Computed values

| compound | symmetry | case | functional | remark | result |
|---|---|---|---|---|---|
| ordered In0.5Al0.5P | P-4m2, no. 115 | Rh substitutional on In (Rh_In) | HSE06 hybrid DFT | - | shortest Rh–P separation, defect charge +2 2.28 Å; Rh off-site displacement, q = +2 0.02 Å; shortest Rh–P separation, defect charge +1 2.31 Å; Rh off-site displacement, q = +1 0.02 Å; shortest Rh–P separation, defect charge 0 2.32 Å; Rh off-site displacement, q = 0 0.04 Å |
| 4H-silicon carbide | P6_3mc, no. 186 | Al substitutional on Si neighboring a Mg substitutional on Si (Al_Si–Mg_Si), 4H polytype, charge -1, spin 1, on the hexagonal site of Si and the quasi-cubic site of Si, about Cs symmetry, nucleus: Si with 4 C at 1.82 to 1.90 Å, 1.82 Å from the atom with the most spin, mean of 2 alike | HSE06 hybrid DFT | the isotropic part lacks core polarization | ²⁹Si isotropic hyperfine coupling constant 14.7 MHz; anisotropic part b of the silicon-29 hyperfine interaction (where A∥ = a + 2b) 0.30 MHz |
| niobium disilicide | P6_222, no. 180 | Bi diffusion by exchange with a vacancy, on Si's site, paired with a vacancy of Si | PBEsol on r2SCAN geometries | the same calculation in r2SCAN missed its lab check | activation energy of diffusion at a fixed vacancy concentration 0.45 eV |
| O interstitial in amorphous In-Ga-Zn-O (In:Ga:Zn = 4:1:1) | - | at a site where it rests at charge 0 as a peroxide ion, with O bonded to Zn at 2.01 Å, In at 2.21 Å, In at 2.65 Å, and O bonded to In at 2.20 Å, In at 2.26 Å | r2SCAN meta-GGA | a learned potential made the glass; not checked against measurements, and a related check on crystals missed; a single hole may be bound too weakly; one site in one model; includes a lasting rearrangement of the glass | transition level ε(0/-1) measured down from the CBM -0.07 eV; transition level ε(-1/-2) measured down from the CBM 0.65 eV; transition level ε(-1/-2) measured from the VBM 0.62 eV |
| polar o-phase (Pca21) ZrO2 (001) layer between two grounded Si-terminated CoSi2 (001) contacts | - | 8 cation planes thick, fluorite-type CoSi2 strained to fit the film, abrupt single-domain model, polarization counted from cubic fluorite | PBEsol in Quantum ESPRESSO on r2SCAN+rVV10 geometries | not checked against measurements | E⊥ in the film (normal to the film plane, negative if opposing P) 0.5 MV/cm |
| B-tantala | C2/c, no. 15 | As substitutional on O (As_O), on the 8f site with 2 Ta neighbours at a mean 1.92 Å | DD-RSH-CAM | this method missed its lab check | maximum stable charge state 7 e |
| Ni2Al3 | P-3m1, no. 164 | Ti substitutional on Al (Ti_Al), the lowest of the inequivalent sites | r2SCAN meta-GGA | not checked against measurements | heat of solution of titanium (references: bulk Ti and bulk Al) 0.70 eV |
| ZB indium(III) phosphide | - | Si substitutional on In (Si_In), charge +1, Td symmetry | HSE06 at r2SCAN's lattice | further local modes may be missing | average distance between the defect Si and its 4 neighbouring P atoms in a supercell of 64 lattice sites sampled at a single k-point 2.316 Å |
| In-Ga-Zn oxide (amorphous, 5:1:6 metal atomic ratio) | - | Zn atom (bonded to 4 O; 3.35 Å from the defect) at interstitial H (charge +1; as a hydroxyl; nearest metals Ga at 2.4 Å, In at 2.6 Å, Zn at 2.9 Å, In at 3.1 Å and In at 3.2 Å) | HSE06 on r2SCAN geometries | such values missed their lab check; a learned potential made the glass | ⁶⁷Zn quadrupolar coupling constant C_Q -19.2 MHz |
| GaAlSb2 | P-4m2 | Ag on Al's site, an ordered alloy | r2SCAN+rVV10 with HSE06 band edges | a further charge may be stable | lowest stable defect charge state -2 e |
| a free-standing (112) film of 8 cation layers cut from tetragonal (P42/nmc) ZrO2 | - | indexed on a 3.6 × 3.6 × 5.2 Å cell, in-plane lattice relaxed, with areas as cut, bare | r2SCAN+rVV10 | not checked against measurements; the film left that phase as it relaxed, and what it became depends on the search | ε2, the smaller in-plane principal strain relative to bulk (tensile positive) -9.26 %; ε_max (in-plane principal, vs. bulk, tensile > 0) 4.41 %; energy released on relaxing the in-plane lattice parameters 170.7 meV per cation |
| β-phase ZrF4(100) | - | ligand transfer F* + SiCl4 → Cl* + SiFCl3, which hands Cl to a top Zr atom (originally bonded to 6 F; already with 1 Cl in place of as many F), 1.54 nm² cell | HSE06-D3(BJ)//r2SCAN+rVV10 | not checked against measurements | ΔE_ads before reaction (negative if bound) -0.57 eV; reaction energy from the separated reactants to the separated products 0.02 eV; energy change from the separated reactants to the products as adsorbed, desorption not included -0.45 eV; energy to desorb the gaseous product 0.47 eV |
| GaP | F-43m | recoiling Ga atom, bonded to 4 P, 144-atom cell at 0 K, kicked along [-1 -0.72 0.65], 11° from pointing at a bonded neighbour, on a line that passes 0.5 Å from the P atom 2.3 Å ahead, one trajectory after a recoil of 17.2 eV | r2SCAN molecular dynamics | - | potential energy relative to the perfect crystal at 59.14 fs 11.11 eV; potential energy relative to the perfect crystal at 85.96 fs 12.30 eV; potential energy relative to the perfect crystal at 131.19 fs 14.81 eV; potential energy relative to the perfect crystal at 197.68 fs 13.39 eV; potential energy relative to the perfect crystal at 290.87 fs 11.67 eV; potential energy relative to the perfect crystal at 436.85 fs 11.00 eV |
| the gas-phase dissociation Cr(C6H6) → Cr + C6H6 | - | - | CCSD(T)//ωB97X-D3(BJ) | not checked against measurements | BDE(0 K) 0.31 eV |
| vacancy on the Ga site near the interface of HfO2 and GaN (0001) | - | 0.9 Å into the GaN from interface 1, the Ga face, (0001), of GaN against HfO2, at a site bonded to 3 N + 1 O | HISS | one site in one model; a metastable level in HSE06; the defect moves or rebonds away from this site; includes a wider rearrangement of the stack; not converged with the cell's size; the same calculation in HSE06 missed its lab check | ε(+3/-2) − E_VBM, GaN 2.23 eV; ε(+1/0) − E_VBM, GaN 3.16 eV |
| atomic S on the Ni-terminated δ-Ni2Si(100) surface | - | axes b < a < c, 1.9 S atoms/nm², most stable site | rev-vdW-DF2 | - | vertical offset of S above the highest atoms of the clean substrate 1.26 Å; nearest-neighbor S–Ni distance 2.17 Å; nearest-neighbor S–Si distance 2.34 Å; S Bader charge -0.63 e |